DFT results

Crystal, Space group, Method, Remark, Hole conductivity effective mass (directional harmonic mean) [m₀]
HgGa2PbBr4, C2/m, r²SCAN, -, 0.512
CsBiSeTe, R3m, HSE, doubtful, 0.602
CsClF, "I4/mmm, no. 139", EV93, doubtful, 7.629
Mg2Zn2SnGeO8, "C2/m, no. 12", r²SCAN+D3(BJ), doubtful, 1.755